Calculated properties

ωB97X-D3(BJ) run on gas-phase protolysis MnCp2 + PH3 → Mn(PH2)Cp + CpH finished: interatomic distance R(Mn-P) of the newly created bond in the first product = 2.40 Å, Mayer bond order between the newly bonded Mn and P atoms in the first product = 1.00, Hirshfeld atomic charge of manganese in product 1 = 0.36 e, r(H–C) for the bond formed in the second product = 1.11 Å, H–C Mayer bond order in the second product (new bond) = 0.92